LAK run on AgLi [P4/mmm, tetragonal] (remark: doubtful: the cell and its end members may not have kept one structure) finished: energy of mixing from Li and Ag in the Fm-3m structure = -109.9 meV/atom